| crystal | case | theory | remark | result |
|---|---|---|---|---|
| hydroxylated monoclinic HfO2(-111), with 2.3 terminal OH and 2.3 bridging OH per nm² | C atom (in C9H24HfN3; bonded to 3 H and N; one of 3 alike) of the adsorbed product of the step O-H* + Hf(NEtMe)4 → O-Hf(NEtMe)3* + HNEtMe, coverage 0.76 per nm² | r²SCAN ΔSCF on r²SCAN+rVV10 geometries | its lab check passed, but had no case like this; the product may have lower forms | binding energy E_b of the carbon 1s level with respect to the vacuum level of the surface without adsorbates (calibrated to one measured line) 290.67 eV |
| low quartz (SiO2) | N substitutional on O, total magnetic moment 1 μB for q = 0 and 0 μB for q = -1 | HISS | such values missed their lab check | 0 K emission peak width (FWHM) for capture of a CBM electron by the 0 charge state 0.74 eV; photoluminescence linewidth at 0 K for recombination of a valence-band hole with the defect in charge state -1 0.74 eV |
| layered hexagonal (held flat) Al0.67Sc0.33N with La on 8.33% of the cation sites | clamped to the wurtzite phase's (0001) plane at +1% biaxial strain, one quasi-random Al28Sc16La4N48 cell | r²SCAN+rVV10 | not checked against measurements | film energy relative to the wurtzite-type film 246.6 meV per formula unit |
| elementary step NH3* + O* → NH2* + OH* on Mo(110) | - | r²SCAN+rVV10//rev-vdW-DF2 | the same calculation in rev-vdW-DF2 missed its lab check; the barrier may be too low, as DFT didn't follow the whole path; a lower minimum lies just before the saddle | activation energy relative to the separately adsorbed reactants 0.95 eV |
| C6H8 (1,3-cyclohexadiene) adlayer on Ir(211) | 1.09 nm² cell, chd: 1,3-cyclohexadiene | rev-vdW-DF2 | not checked against measurements | E_ads per adsorbate at 0.9 nm⁻² (average, negative = bound) -3.42 eV; E_ads per adsorbate at 1.8 nm⁻² (average, negative = bound) -3.34 eV; E_ads per adsorbate at 2.7 nm⁻² (average, negative = bound) -2.82 eV |
| amorphous 2:1:1 indium-gallium-zinc oxide | O atom (neighbours In at 2.05 Å (which has 5 O), In at 2.15 Å (5 O), Zn at 2.20 Å (4 O), In at 2.23 Å (6 O); 2.61 Å from the defect) at interstitial H (charge -1; as H on metal; nearest metals Zn at 1.7 Å, In at 1.9 Å, In at 2.6 Å, Zn at 2.7 Å and In at 3.0 Å) | r²SCAN ΔSCF | not checked against measurements; a learned potential made the glass; usually not the lowest form at this charge; without the cell's charged background, about 0.2 eV higher per unit of positive charge | E_B(O 1s) − ⟨E_B(O 1s, defect-free film)⟩ -0.47 eV |
| OH⁺ + Re(OH) + 2e⁻ fragmentation channel of gas-phase Re(OH)2 under electron impact | - | ωB97M-V//ωB97X-D3(BJ) | not checked against measurements; a ground state's spin is unsure | thermochemical threshold at 0 K 17.54 eV |
| gaseous benzotriazole | N atom (bonded to 2 N), isolated, in vacuum | RPBE ΔSCF on r²SCAN+rVV10 geometries | - | N 1s CEBE (vs. vacuum, calibrated to one measured line) 406.00 eV; ΔE_B(N 1s) relative to N bound to 3 H in NH3(g) 0.48 eV |
| a free-standing (011) film of 4 cation layers cut from polar orthorhombic (Pca21) ZrO2 | polar axis c, with 1 × (F⁻ added on the positive face and O replaced by F on the negative face) per 38 Å² cell | r²SCAN+rVV10 | not checked against measurements | mean bond length of fluorine with 2 cation neighbours on the negatively polarised face 2.22 Å; avg. F Bader charge (bound to 2 cations, negative polar face) -0.80 e; mean bond length of oxygen with 2 cation neighbours on the negatively polarised face 2.01 Å; avg. O Bader charge (bound to 2 cations, negative polar face) -1.26 e; mean bond length of oxygen with 3 cation neighbours on the negatively polarised face 2.13 Å; avg. O Bader charge (bound to 3 cations, negative polar face) -1.31 e |
| single W-for-Mo substitution 4.1 Å under the terminating Si plane of Mo3Si(110) | - | RPBE on rescaled rev-vdW-DF2 geometries | the same calculation in rev-vdW-DF2 missed its lab check on pure metals | substitutional energy of W at the Mo site (μ_W and μ_Mo from the pure solids) 0.35 eV |
| otherwise H-terminated Si(001)-(2×1) | reaction SiH3Cl(g) → SiH2Cl* + H* (dissociative adsorption) at the two atoms of one dimer (bare Si and bare Si), surface cell area 2.36 nm² | RPBE//r²SCAN+rVV10 | not checked against measurements | E_ads before reaction (negative = bound) 0.01 eV; reaction energy from separated reactants to product -1.78 eV |
| amorphous Si3N4 substrate covered with NH2 at 4.3 per nm² and NH at 4.3 per nm² | etch step (*N)3SiF + HF(g) + NH3(g) → (*N)2SiF2 + *NH + NH3(g) (HF breaking the Si-N back bond, with NH3 as the proton's relay), 1.16 nm² slab cell, reaction at the Si with starting bonds of 1.60 Å to F and 1.73, 1.76 and 1.78 Å to N, of which the 1.73 Å one is cleaved | transition-state theory on RPBE//r²SCAN+rVV10 | r2SCAN+rVV10 missed its lab check on barriers; a higher saddle may lie on the way; its edge-sharing tetrahedra may be unusually reactive; one patch of a glass that a learned potential made; one site of one small amorphous model; other bonds change too; the surface is metastable, as it has a lower form | log10 of the rate constant in s⁻¹ for reaction from the adsorbed state at 25 °C -11.0; log10 of the rate constant in s⁻¹ for reaction from the adsorbed state at 250 °C -1.1; log10 of the rate constant in s⁻¹ for reaction from the adsorbed state at 600 °C 4.2 |